First-principles data

* RuCo$_{2}$Ni$_{2}$Si$_{10}$ (R3m, rhombohedral), +1.2% uniaxial strain parallel to [0001]: SevenNet-l3i5 (machine-learned potential) energy difference ΔE with respect to the unstrained lattice 0.541 meV/atom, uniaxial stress σ (positive in tension) 1.085 GPa
* Sr$_{2}$Pd$_{4}$As$_{3}$ (I$\bar{4}$m2, tetragonal), -1% (001) biaxial strain: PET-OMat-S (machine-learned potential) energy difference ΔE with respect to the unstrained lattice 1.271 meV/atom, direction-averaged in-plane stress σ$_{ip}$ (positive for tension) -0.949 GPa
* ordered In$_{0.75}$Al$_{0.25}$P$_{0.5}$Sb$_{0.5}$ (P3m1, trigonal), +1% (10$\bar{1}$0) biaxial strain: r²SCAN energy difference ΔE with respect to the unstrained lattice 1.773 meV/atom, direction-averaged in-plane stress σ$_{ip}$ (positive for tension) 1.034 GPa
* Fe$_{3}$B (Pnma, orthorhombic), +0.5% uniaxial strain parallel to [001]: HSE06 (remark: doubtful) energy difference ΔE with respect to the unstrained lattice 0.292 meV/atom, uniaxial stress σ (positive in tension) 0.989 GPa